Simulation summary

Crystal	Symmetry	Method	ΔEf [eV/atom]
Cd3MgSe3Te	No. 156	r²SCAN-L	-0.8